formula; space group; case; theory; remark; electron affinity [eV]
(010)-oriented RuTeSe surface; No. 31; t_film = 18.5 Å; r2SCAN+rVV10; -; 4.60
BaSnF4; P4/nmm; sheet, 2 layers; r2SCAN+D3(BJ); -; 2.08
(11-20)-oriented LiAgCl2 surface; No. 160; t_film = 4.0 Å; DFT (LDA); -; 3.36
(010)-oriented HfSnO4 surface; No. 11; t_film = 5.2 Å; DFT-PBEsol; -; 4.16
(001)-oriented gamma-lithium aluminate surface; -; t_film = 9.4 Å; LAK; -; 2.25
ZnSiN2 (zinc silicon nitride); No. 156; (11-20) surface, t_film = 4.6 Å; DFT (LDA); -; 4.53
In2SeS; -; Sb substituting for Se in a sheet, under -1.2% of biaxial strain in its plane, 11.1% Sb; HSEsol; doubtful; 5.82
(11-20)-oriented MgSnCS surface; No. 160; t_film = 5.7 Å; DFT-PBEsol; -; 3.43